First-principles data

formula, space group, theory, result
La4N3F, "Cmmm, #65", r²SCAN, formation energy -1.94 eV per atom
CaTeF6, Fm-3m, r²SCAN0, calculated least direct gap 6.77 eV; density 2.92 g/cm³; energy above competing phases 135 meV/atom